Computed values

NaSbS2 [Fd-3m, cubic] | DFT (r2SCAN) | enthalpy of formation: -0.74 eV/atom
Cu2PtAl [F-43m] | DFT-PBE | total magnetic moment per atom: 0.00 μB per atom
Pd2YSi2 [P4/nmm, tetragonal] | DFT (r2SCAN) | mass density: 6.96 g/cm^3 | cohesive energy: 5.25 eV/atom | density of states at the Fermi level: 0.41 per eV per atom
Fe12Th [P6/mmm, hexagonal] | DFT (r2SCAN) | total magnetic moment per atom: 2.36 μB per atom
GdCrIr4 [Cmmm] | DFT (r2SCAN) | V/N: 17.0 Å³ per atom
MnKH3 [P63/mmc, hexagonal] | r2SCAN+rVV10 | V/N: 13.0 Å³ per atom
HfTe3 [P21/m, monoclinic] | rev-vdW-DF2 | V/N: 28.8 Å³ per atom
TiCu2F8 [P-1, triclinic] | r2SCAN+U | enthalpy of formation: -2.63 eV/atom